Q: What does DFT-r2SCAN give for monoclinic Sc6CAs2 (P21/c)?
A: The formation enthalpy is -0.94 eV atom⁻¹.

Q: What does r2SCAN+U give for orthorhombic CrWO4 (Cmmm)?
A: The formation enthalpy is -2.26 eV atom⁻¹.

Task: estimate the DFT-r2SCAN result for orthorhombic Ba3Rh2Ga9 (Immm).
Answer: formation enthalpy -0.51 eV atom⁻¹

Task: estimate the DFT-r2SCAN result for cubic Cr4GeS8 (F-43m).
Answer: formation enthalpy -0.88 eV atom⁻¹